1. Na₆ZnSe₃S (space group P6₃mc, #186): PET-OMat-S (machine-learned potential) B_0 26 GPa
2. MgCd2ZnO4 (space group P3m1): DFT (PBEsol) lattice constant a 3.396 Å, unit-cell parameter c 11.21 Å
3. WCrB₈ (space group C2/m, #12): r2SCAN meta-GGA density of states within about 0.4 eV of the Fermi energy 0.122 states/eV per atom
4. orthorhombic NiGe (100) surface (space group Pnma, #62), 5.3 Å film: DFT (PBEsol) workfunction 4.5 eV